| Crystal | Space group | System | Theory | Remark | Result |
|---|---|---|---|---|---|
| SrB2C2 | - | (100) film, about 8 Å thick ({110} on the underlying tetragonal axes) | DFT (PBEsol) | - | CBM depth below vacuum 3.6 eV |
| TaTi$_5$ | P$\bar{6}$2m, #189 | Mo at the Ta position (Mo$_{\mathrm{Ta}}$), substituted fraction x = 1/6 | r2SCAN meta-GGA | - | a-axis length 5.066 Å; c-axis lattice parameter 4.695 Å; average of the 12 shortest interatomic distances from the doping site 2.882 Å; relative change in volume per atom -0.533 % |
| RhTa$_2$C | R$\bar{3}$m, #166 | Nb at the Ta position (Nb$_{\mathrm{Ta}}$), substituted fraction x = 1/14 | PET-OMAD-S (machine-learned potential) | - | substitution energy 0.1 eV |
| Sn$_6$Co$_4$Y | I$\bar{4}$2m, #121 | - | r2SCAN meta-GGA | without LO-TO splitting | highest optical phonon frequency at Γ 264 1/cm |